Compound; System; Functional; Remark; Result
non-crystalline SiO₂ with 4.1 surface OH groups per square nanometer; "reaction O-H* + Ru(chd)(CO)3 → O-Ru(CO)3(chd·H)* (Ru(chd)(CO)3 = tricarbonyl(1,3-cyclohexadiene)ruthenium) at a full inhibitor layer of bis(dimethylamino)dimethylsilane (bound by SiMe2(NMe2)2 + H* → SiC4H12N* + C2H7N; 2.1 per nm²), less one molecule per cell,, lateral cell area 1.45 nm², under 10 Pa of gas"; transition-state theory on HSE06-D3(BJ)//r²SCAN+rVV10; "not checked against measurements; an unconfirmed saddle; one patch of a glass that a learned potential made; the reference layer relaxed to a lower form; the slab has a lower form; with estimated vibrations"; log10 k_fwd (k_fwd in s⁻¹, adsorbed reactant) at 250 °C -1.2
amorphous Si₃N₄ with surface densities of 4.3 NH₂ and 4.3 NH per nm²; "reaction Mo(CO)6 → MoC6O6(NH2)* (in which the surface's Si-N bond parts, with what it took from the surface in brackets) at a full inhibitor layer of methanesulfonic acid (bound by MeSO3H + NH2* → CH3SO3* + NH3; 3.4 per nm²), lateral cell area 1.16 nm², under 10 Pa of gas"; transition-state theory on optB88-vdW//r²SCAN+rVV10; "not checked against measurements; an unconfirmed saddle; its edge-sharing tetrahedra may be unusually reactive; one patch of a glass that a learned potential made; the slab has a lower form; with estimated vibrations"; log10 k_fwd (k_fwd in s⁻¹, adsorbed reactant) at 250 °C -11.6
non-crystalline Al₂O₃ with 7.2 surface OH groups per square nanometer; "reaction O-H* + MoO2Cl2 → O-MoO2Cl* + HCl at a full inhibitor layer of hexanethiol (bound by HexSH + OH* → C6H13S* + H2O; 4.5 per nm²), lateral cell area 1.11 nm², under 10 Pa of gas"; transition-state theory on rev-vdW-DF2//r²SCAN+rVV10; "not checked against measurements; one patch of a glass that a learned potential made; the slab has a lower form; with estimated vibrations"; log10 k_fwd (k_fwd in s⁻¹, adsorbed reactant) at 400 °C 2.4
amorphous HfO2 with 6.7 OH per nm²; "reaction O-H* + HfCp(NMe2)3 → O-Hf(C5H5)(NMe2)2* + HNMe2 (HfCp(NMe2)3 = (cyclopentadienyl)tris(dimethylamido)hafnium) at a full inhibitor layer of butylphosphonic acid (bound by BuPO3H2 + OH* → PC4H10O3* + H2O; 3.3 per nm²), less one molecule per cell,, 1.19 nm² cell, gas at 10 Pa"; transition-state theory on ωB97M-V//r²SCAN+rVV10; "not checked against measurements; from a constrained structure, not a true saddle; one patch of a glass that a learned potential made; with estimated vibrations"; "log10 k_fwd (k_fwd in s⁻¹, adsorbed reactant) at 250 °C 9.1; log10 of the reaction probability per surface collision at 250 °C -0.1"
bare Ru(0001); "reaction [C7H5O]* + HfCp(NMe2)3 → NMe2* + [C7H5O]Hf(C5H5)(NMe2)2* (HfCp(NMe2)3 = (cyclopentadienyl)tris(dimethylamido)hafnium) at a full inhibitor layer of benzaldehyde (bound by benzaldehyde → C7H5O* + ½ H2; 2.5 per nm²), less one molecule per cell,, 1.57 nm² cell, gas at 10 Pa"; transition-state theory on optB88-vdW//r²SCAN+rVV10; "not checked against measurements; an unconfirmed saddle; with estimated vibrations"; log10 k_fwd (k_fwd in s⁻¹, adsorbed reactant) at 250 °C -4.2
disordered RuO₂/Ru(0001) with 3.8 OH nm⁻², a stand-in for ruthenium's native oxide; "reaction Ru(tmm)(CO)3 → Ru(tmm)(CO)2* + CO* (and then CO leaves to the gas; Ru(tmm)(CO)3 = tricarbonyl(trimethylenemethane)ruthenium), lateral cell area 1.57 nm², under 10 Pa of gas"; transition-state theory on optB88-vdW//r²SCAN+rVV10; "r2SCAN+rVV10 missed its lab check on sticking probabilities; includes a change of the surface's moments; its electronic state is in doubt; one patch of a glass that a learned potential made; the adsorbed molecule has a nearly broken bond"; log10 k_fwd (k_fwd in s⁻¹, adsorbed reactant) at 250 °C 4.3
non-crystalline Ta₂O₅ with 4.7 surface OH groups per square nanometer; "reaction [C5H13O2Si]* + Ru(tmm)(CO)3 → [C5H13O2Si]Ru(tmm)(CO)2* + CO (Ru(tmm)(CO)3 = tricarbonyl(trimethylenemethane)ruthenium) at a full inhibitor layer of trimethoxy(propyl)silane (bound by Si(nPr)(OMe)3 + H* → SiC5H13O2* + CH4O; 1.6 per nm²), less one molecule per cell,, lateral cell area 1.27 nm², under 10 Pa of gas"; transition-state theory on rev-vdW-DF2//r²SCAN+rVV10; "not checked against measurements; an unconfirmed saddle; one patch of a glass that a learned potential made; the slab has a lower form; with estimated vibrations"; log10 k_fwd (k_fwd in s⁻¹, adsorbed reactant) at 250 °C -5.6
Si(100) (2×1) reconstructed surface with every dimer atom capped by one H; "reaction Si-H* + MoO2Cl2 → Si-MoO2Cl* + HCl at a full inhibitor layer of butylphosphonic acid (bound by BuPO3H2 + H* → PC4H10O3* + H2; 5.1 per nm²), less one molecule per cell,, lateral cell area 1.18 nm², under 10 Pa of gas"; transition-state theory on optB88-vdW//r²SCAN+rVV10; "not checked against measurements; a higher saddle may lie on the way; from a constrained structure, not a true saddle; the true top may be higher; with estimated vibrations"; log10 k_fwd (k_fwd in s⁻¹, adsorbed reactant) at 400 °C -8.5
clean W(110) surface; "reaction MoCp2H2 → C10H11Mo* + H* (by C-H scission; MoCp2H2 = bis(cyclopentadienyl)dihydridomolybdenum) at a full inhibitor layer of butanethiol (bound by BuSH → C4H9* + S* + ½ H2; 2.7 per nm²), lateral cell area 1.48 nm², under 10 Pa of gas"; transition-state theory on rev-vdW-DF2//r²SCAN+rVV10; "not checked against measurements; from a constrained structure, not a true saddle; the inhibitors move aside, over an unknown barrier; the top may be a constrained point on the way into the layer; with estimated vibrations"; log10 k_fwd (k_fwd in s⁻¹, adsorbed reactant) at 250 °C 1.5
amorphous WO₃ surface bearing 4.1 OH groups per square nanometer, a model of the native oxide on W metal; "reaction O-[C5H13O2Si]* + Hf(NMe2)4 → O-Hf(NMe2)3* + [C5H13O2Si]NMe2 (Hf(NMe2)4 = tetrakis(dimethylamido)hafnium) at a full inhibitor layer of trimethoxy(propyl)silane (bound by Si(nPr)(OMe)3 + H* → SiC5H13O2* + CH4O; 2.0 per nm²), lateral cell area 1.46 nm², under 10 Pa of gas"; transition-state theory on rev-vdW-DF2//r²SCAN+rVV10; "not checked against measurements; from a constrained structure, not a true saddle; its electronic state is in doubt; one patch of a glass that a learned potential made; with estimated vibrations"; log10 k_fwd (k_fwd in s⁻¹, adsorbed reactant) at 250 °C -9.0
pristine (100) surface of TiN; "reaction SiMe3(NMe2) → C5H14NSi* + H* (by C-H scission, with the H going to the surface's N; SiMe3(NMe2) = (dimethylamino)trimethylsilane), lateral cell area 1.16 nm², under 10 Pa of gas"; transition-state theory on rev-vdW-DF2//r²SCAN+rVV10; "this method missed its lab check on sticking probabilities; with estimated vibrations"; log10 k_fwd (k_fwd in s⁻¹, adsorbed reactant) at 250 °C 3.1
clean C54-TiSi₂(001); "reaction [C4H7O]* + Hf(NMe2)4 → NMe2* + [C4H7O]Hf(NMe2)3* (Hf(NMe2)4 = tetrakis(dimethylamido)hafnium) at a full inhibitor layer of butanal (bound by butanal → C4H7O* + H*; 3.8 per nm²), less one molecule per cell,, lateral cell area 1.57 nm², under 10 Pa of gas"; transition-state theory on optB88-vdW//r²SCAN+rVV10; "not checked against measurements; an unconfirmed saddle; the slab has a lower form; with estimated vibrations"; log10 k_fwd (k_fwd in s⁻¹, adsorbed reactant) at 250 °C -3.8